a-In-Ga-O (cation ratio In:Ga = 1:5), Ga atom (neighbours O at 1.86, 1.89 and 1.89 Å; nearest metal Ga at 2.86 Å; 1.94 Å from the defect) with the most spin in its sphere at an O vacancy holding one H (charge 0; as H on metal; the missing O was bonded to 3 Ga; nearest metals Ga at 1.9 Å, Ga at 1.9 Å, Ga at 2.0 Å, Ga at 3.1 Å and Ga at 3.6 Å) by HSE06 on r2SCAN geometries (remark: a learned potential made the glass; this form is never the stable one in HSE06) → net s spin on the atom (in its PAW sphere) 0.202 electrons, net p spin on the atom (in its PAW sphere) 0.151 electrons, net d spin on the atom (in its PAW sphere) 0.000 electrons
melt-quenched amorphous InGaZnO4 (quench rate 3 K/ps), Ga atom (neighbours O at 1.79, 1.84, 1.89 and 1.95 Å; H at 2.09 Å; nearest metal Ga at 2.90 Å; 2.09 Å from the defect) at interstitial H (charge 0; as H on metal; nearest metals Zn at 1.8 Å, Ga at 2.1 Å, Ga at 2.4 Å, Ga at 2.6 Å and Ga at 3.3 Å) by LAK on r2SCAN geometries (remark: a learned potential made the glass; the structure isn't a minimum in HSE06; this form is never the stable one in HSE06) → net s spin on the atom (in its PAW sphere) -0.006 electrons, net p spin on the atom (in its PAW sphere) -0.007 electrons, net d spin on the atom (in its PAW sphere) 0.005 electrons
a-Ga-Zn-O (cation ratio Ga:Zn = 5:1), Ga atom (neighbours O at 1.85, 1.91 and 1.92 Å; nearest metal Zn at 2.86 Å; 1.73 Å from the defect) with the most spin in its sphere at an O vacancy holding two H (charge +1; as H2; the missing O was bonded to 3 Ga; nearest metals Ga at 1.7 Å, Ga at 2.6 Å, Ga at 2.8 Å, Ga at 2.9 Å and Ga at 3.4 Å) by HSE06 on r2SCAN geometries (remark: a learned potential made the glass; this form is never the stable one in HSE06) → net s spin on the atom (in its PAW sphere) 0.212 electrons, net p spin on the atom (in its PAW sphere) 0.138 electrons, net d spin on the atom (in its PAW sphere) 0.001 electrons
amorphous multicomponent oxide with In, Ga and Zn cations in a mole ratio of 1:1:4, Zn atom (neighbours O at 1.97, 2.01, 2.03 and 2.12 Å; nearest metal Zn at 2.90 Å; 2.29 Å from the defect) at an O vacancy (charge +1; the missing O was bonded to 2 In and 2 Zn; nearest metals In at 1.7 Å, Zn at 2.0 Å, Zn at 2.3 Å, Ga at 3.0 Å and In at 3.1 Å) by HSE06 on r2SCAN geometries (remark: a learned potential made the glass; this form is never the stable one in HSE06) → net s spin on the atom (in its PAW sphere) 0.010 electrons, net p spin on the atom (in its PAW sphere) 0.009 electrons, net d spin on the atom (in its PAW sphere) 0.007 electrons
amorphous In-Ga-Zn oxide (In:Ga:Zn = 3:1:1), O atom (neighbours Zn at 2.10 Å (which has 4 O), In at 2.11 Å (6 O), In at 2.11 Å (5 O); 2.42 Å from the defect) at interstitial H (charge 0; as H on metal; nearest metals Zn at 1.7 Å, Zn at 2.0 Å, In at 2.9 Å, In at 3.0 Å and In at 3.2 Å) by LAK on r2SCAN geometries (remark: a learned potential made the glass; the structure isn't a minimum in HSE06; this form is never the stable one in HSE06) → net s spin on the atom (in its PAW sphere) 0.005 electrons, net p spin on the atom (in its PAW sphere) 0.137 electrons
a-Ga-Zn-O (cation ratio Ga:Zn = 2:1), Zn atom (neighbours O at 1.87, 1.97, 2.01, 2.24 and 2.34 Å; nearest metal Ga at 2.84 Å; 3.97 Å from the defect) at interstitial H (charge 0; as H on metal; nearest metals Zn at 1.8 Å, Zn at 1.9 Å, Zn at 2.8 Å, Zn at 3.1 Å and Ga at 3.3 Å) by HSE06 on r2SCAN geometries (remark: a learned potential made the glass; this form is never the stable one in HSE06) → net s spin on the atom (in its PAW sphere) 0.005 electrons, net p spin on the atom (in its PAW sphere) 0.005 electrons, net d spin on the atom (in its PAW sphere) 0.007 electrons
a-Ga-Zn-O (cation ratio Ga:Zn = 1:2), Ga atom (neighbours O at 1.85, 1.93, 1.97 and 1.99 Å; H at 1.95 Å; nearest metal Zn at 2.90 Å; 1.95 Å from the defect) at interstitial H (charge 0; as H on metal; nearest metals Zn at 1.7 Å, Ga at 1.9 Å, Ga at 2.7 Å, Zn at 2.9 Å and Ga at 2.9 Å) by LAK on r2SCAN geometries (remark: a learned potential made the glass; the structure isn't a minimum in HSE06; this form is never the stable one in HSE06) → net s spin on the atom (in its PAW sphere) -0.006 electrons, net p spin on the atom (in its PAW sphere) -0.005 electrons, net d spin on the atom (in its PAW sphere) 0.011 electrons
a-In-Zn-O (cation ratio In:Zn = 1:3), In atom (neighbours O at 2.07, 2.10, 2.21, 2.21 and 2.27 Å; nearest metal Zn at 3.37 Å; 4.42 Å from the defect) at an O vacancy (charge +1; the missing O was bonded to 2 In and 2 Zn; nearest metals In at 1.8 Å, In at 2.3 Å, Zn at 2.5 Å, Zn at 2.9 Å and Zn at 2.9 Å) by LAK on r2SCAN geometries (remark: a learned potential made the glass; it may ionize in a larger cell; this form is never the stable one in HSE06) → net s spin on the atom (in its PAW sphere) 0.002 electrons, net p spin on the atom (in its PAW sphere) 0.000 electrons, net d spin on the atom (in its PAW sphere) 0.000 electrons
amorphous multicomponent oxide with In, Ga and Zn cations in a mole ratio of 1:3:2, O atom (neighbours Zn at 1.86 Å (which has 2 O), Ga at 1.87 Å (5 O), Zn at 1.97 Å (4 O); 1.79 Å from the defect) at an O vacancy holding one H (charge 0; as H on metal; the missing O was bonded to 2 Ga and 1 Zn; nearest metals Zn at 1.4 Å, Ga at 1.9 Å, Ga at 2.3 Å, Zn at 3.1 Å and Zn at 3.7 Å) by r2SCAN (remark: a learned potential made the glass; this form is never the stable one in HSE06) → net s spin on the atom (in its PAW sphere) 0.004 electrons, net p spin on the atom (in its PAW sphere) 0.070 electrons
amorphous multicomponent oxide with In, Ga and Zn cations in a mole ratio of 5:1:3, In atom (neighbours O at 2.13, 2.16, 2.16, 2.20, 2.24 and 2.25 Å; nearest metal Ga at 2.90 Å; 2.87 Å from the defect) at interstitial H (charge 0; as H on metal; nearest metals Zn at 1.7 Å, In at 2.7 Å, In at 2.9 Å, Zn at 2.9 Å and In at 3.5 Å) by HSE06 on r2SCAN geometries (remark: a learned potential made the glass; the structure isn't a minimum in HSE06; this form is never the stable one in HSE06) → net s spin on the atom (in its PAW sphere) -0.002 electrons, net p spin on the atom (in its PAW sphere) -0.002 electrons, net d spin on the atom (in its PAW sphere) 0.000 electrons
amorphous multicomponent oxide with In, Ga and Zn cations in a mole ratio of 1:3:6, O atom (neighbours Ga at 1.85 Å (which has 3 O), Zn at 2.02 Å (4 O), In at 2.18 Å (6 O); 3.07 Å from the defect) at an O vacancy (charge +1; the missing O was bonded to 1 In, 1 Ga and 2 Zn; nearest metals Ga at 1.9 Å, Zn at 2.0 Å, Zn at 2.3 Å, In at 2.8 Å and Ga at 3.5 Å) by LAK on r2SCAN geometries (remark: a learned potential made the glass; this form is never the stable one in HSE06) → net s spin on the atom (in its PAW sphere) 0.005 electrons, net p spin on the atom (in its PAW sphere) 0.087 electrons
a-Ga-Zn-O (cation ratio Ga:Zn = 1:5), O atom (neighbours Zn at 1.94 Å (which has 3 O), Zn at 1.98 Å (4 O), Zn at 2.01 Å (4 O), Zn at 2.04 Å (4 O); 2.43 Å from the defect) at an O vacancy holding two H (charge +1; as two H on metals; the missing O was bonded to 2 Ga and 1 Zn; nearest metals Ga at 1.7 Å, Zn at 1.8 Å, Ga at 2.9 Å, Zn at 3.5 Å and Zn at 3.5 Å) by LAK on r2SCAN geometries (remark: a learned potential made the glass; this form is never the stable one in HSE06) → net s spin on the atom (in its PAW sphere) 0.005 electrons, net p spin on the atom (in its PAW sphere) 0.116 electrons
amorphous multicomponent oxide with In, Ga and Zn cations in a mole ratio of 2:1:1, Zn atom (neighbours O at 1.93, 1.96, 2.02 and 2.19 Å; nearest metal In at 2.96 Å; 2.16 Å from the defect) at an O vacancy (charge +1; the missing O was bonded to 3 In and 1 Zn; nearest metals In at 2.1 Å, Zn at 2.2 Å, In at 2.2 Å, In at 2.6 Å and Ga at 3.3 Å) by HSE06 on r2SCAN geometries (remark: a learned potential made the glass; it may ionize in a larger cell; this form is never the stable one in HSE06) → net s spin on the atom (in its PAW sphere) 0.009 electrons, net p spin on the atom (in its PAW sphere) 0.005 electrons, net d spin on the atom (in its PAW sphere) 0.003 electrons
amorphous multicomponent oxide with In, Ga and Zn cations in a mole ratio of 1:2:1, O atom (neighbours Ga at 1.90 Å (which has 4 O), Ga at 1.90 Å (4 O), Ga at 1.92 Å (3 O); 2.55 Å from the defect) at an O vacancy (charge +1; the missing O was bonded to 1 In, 1 Ga and 1 Zn; nearest metals Ga at 1.9 Å, Zn at 2.3 Å, In at 2.5 Å, Ga at 3.2 Å and Zn at 3.2 Å) by r2SCAN (remark: a learned potential made the glass; this form is never the stable one in HSE06) → net s spin on the atom (in its PAW sphere) 0.011 electrons, net p spin on the atom (in its PAW sphere) 0.048 electrons
a-Ga-Zn-O (cation ratio Ga:Zn = 1:1), Zn atom (neighbours O at 1.90, 1.98 and 1.99 Å; nearest metal Zn at 2.91 Å; 1.93 Å from the defect) with the most spin in its sphere at an O vacancy (charge +1; the missing O was bonded to 1 Ga and 2 Zn; nearest metals Ga at 1.6 Å, Zn at 1.9 Å, Zn at 1.9 Å, Zn at 3.4 Å and Zn at 3.5 Å) by LAK on r2SCAN geometries (remark: a learned potential made the glass; this form is never the stable one in HSE06) → net s spin on the atom (in its PAW sphere) 0.055 electrons, net p spin on the atom (in its PAW sphere) 0.054 electrons, net d spin on the atom (in its PAW sphere) 0.004 electrons
a-In-Ga-O (cation ratio In:Ga = 1:2), In atom (neighbours O at 2.07, 2.11, 2.12 and 2.35 Å; nearest metal Ga at 3.20 Å; 2.1 Å from the defect) at an O vacancy (charge +1; the missing O was bonded to 2 In and 1 Ga; nearest metals Ga at 1.9 Å, In at 2.1 Å, In at 2.7 Å, Ga at 3.5 Å and Ga at 3.5 Å) by HSE06 on r2SCAN geometries (remark: a learned potential made the glass; this form is never the stable one in HSE06) → net s spin on the atom (in its PAW sphere) 0.056 electrons, net p spin on the atom (in its PAW sphere) 0.056 electrons, net d spin on the atom (in its PAW sphere) 0.007 electrons
amorphous multicomponent oxide with In, Ga and Zn cations in a mole ratio of 2:1:2, Ga atom (neighbours O at 1.85, 1.85 and 1.87 Å; nearest metal Zn at 2.89 Å; 1.87 Å from the defect) with the most spin in its sphere at an O vacancy (charge +1; the missing O was bonded to 1 In, 1 Ga and 1 Zn; nearest metals Ga at 1.9 Å, Zn at 2.1 Å, Zn at 2.6 Å, In at 3.0 Å and Ga at 3.7 Å) by r2SCAN (remark: a learned potential made the glass; this form is never the stable one in HSE06) → net s spin on the atom (in its PAW sphere) 0.083 electrons, net p spin on the atom (in its PAW sphere) 0.106 electrons, net d spin on the atom (in its PAW sphere) 0.009 electrons
amorphous In-Ga oxide (In:Ga = 3:1), Ga atom (neighbours O at 1.83, 1.84 and 1.88 Å; nearest metal In at 3.14 Å; 1.79 Å from the defect) with the most spin in its sphere at an O vacancy (charge +1; the missing O was bonded to 2 In and 1 Ga; nearest metals Ga at 1.8 Å, In at 2.1 Å, In at 2.7 Å, In at 2.9 Å and In at 3.7 Å) by r2SCAN (remark: a learned potential made the glass; this form is never the stable one in HSE06) → net s spin on the atom (in its PAW sphere) 0.093 electrons, net p spin on the atom (in its PAW sphere) 0.104 electrons, net d spin on the atom (in its PAW sphere) 0.006 electrons
Ga2O3 (amorphous), H atom (neighbours Ga at 1.64 Å (which has 3 O), Ga at 2.05 Å (3 O); nearest O at 2.56 and 2.73 Å) at an O vacancy holding one H (charge 0; as H on metal; the missing O was bonded to 3 Ga; nearest metals Ga at 1.8 Å, Ga at 2.2 Å, Ga at 2.2 Å, Ga at 3.0 Å and Ga at 3.2 Å) by LAK on r2SCAN geometries (remark: a learned potential made the glass; this form is never the stable one in HSE06) → net s spin on the atom (in its PAW sphere) -0.006 electrons
amorphous multicomponent oxide with In, Ga and Zn cations in a mole ratio of 2:3:1, In atom (neighbours O at 2.07, 2.08, 2.11, 2.14 and 2.19 Å; nearest metal Ga at 3.14 Å; 5.97 Å from the defect) at an O vacancy holding one H (charge 0; as H on metal; the missing O was bonded to 1 In and 2 Ga; nearest metals In at 2.0 Å, Zn at 2.2 Å, In at 3.1 Å, Ga at 3.2 Å and Ga at 3.2 Å) by HSE06 on r2SCAN geometries (remark: a learned potential made the glass; this form is never the stable one in HSE06) → net s spin on the atom (in its PAW sphere) 0.001 electrons, net p spin on the atom (in its PAW sphere) -0.001 electrons, net d spin on the atom (in its PAW sphere) 0.000 electrons
amorphous multicomponent oxide with In, Ga and Zn cations in a mole ratio of 2:1:3, O atom (neighbours Zn at 1.99 Å (which has 4 O), In at 2.18 Å (5 O), In at 2.20 Å (4 O), In at 2.21 Å (6 O); 3.35 Å from the defect) at an O vacancy holding one H (charge 0; as H on metal; the missing O was bonded to 2 In and 2 Zn; nearest metals Zn at 1.9 Å, In at 2.0 Å, Zn at 2.0 Å, In at 2.5 Å and In at 3.5 Å) by HSE06 on r2SCAN geometries (remark: a learned potential made the glass; it may ionize in a larger cell; this form is never the stable one in HSE06) → net s spin on the atom (in its PAW sphere) 0.016 electrons, net p spin on the atom (in its PAW sphere) 0.058 electrons
amorphous multicomponent oxide with In, Ga and Zn cations in a mole ratio of 4:2:3, In atom (neighbours O at 2.05, 2.11, 2.11, 2.19 and 2.55 Å; nearest metal Zn at 3.05 Å; 4.22 Å from the defect) at an O vacancy (charge +1; the missing O was bonded to 1 In, 1 Ga and 1 Zn; nearest metals Ga at 1.7 Å, Zn at 1.9 Å, In at 2.1 Å, In at 3.2 Å and Ga at 3.3 Å) by LAK on r2SCAN geometries (remark: a learned potential made the glass; this form is never the stable one in HSE06) → net s spin on the atom (in its PAW sphere) 0.001 electrons, net p spin on the atom (in its PAW sphere) 0.000 electrons, net d spin on the atom (in its PAW sphere) 0.000 electrons
amorphous multicomponent oxide with In, Ga and Zn cations in a mole ratio of 1:4:1, O atom (neighbours Ga at 1.90 Å (which has 4 O), Ga at 1.91 Å (4 O), In at 2.25 Å (4 O), Zn at 2.48 Å (5 O); 3.08 Å from the defect) at an O vacancy (charge +1; the missing O was bonded to 1 In and 1 Ga; nearest metals Ga at 1.9 Å, In at 1.9 Å, Ga at 2.7 Å, Zn at 3.0 Å and Ga at 3.6 Å) by r2SCAN (remark: a learned potential made the glass; this form is never the stable one in HSE06) → net s spin on the atom (in its PAW sphere) 0.007 electrons, net p spin on the atom (in its PAW sphere) 0.068 electrons
a-In-Zn-O (cation ratio In:Zn = 1:2), Zn atom (neighbours O at 1.90, 1.93, 1.99 and 2.14 Å; H at 1.70 Å; nearest metal Zn at 3.02 Å; 1.7 Å from the defect) at interstitial H (charge 0; as H on metal; nearest metals Zn at 1.7 Å, In at 2.0 Å, Zn at 2.3 Å, In at 2.8 Å and In at 2.9 Å) by r2SCAN (remark: a learned potential made the glass; the structure isn't a minimum in HSE06; this form is never the stable one in HSE06) → net s spin on the atom (in its PAW sphere) -0.011 electrons, net p spin on the atom (in its PAW sphere) -0.009 electrons, net d spin on the atom (in its PAW sphere) 0.086 electrons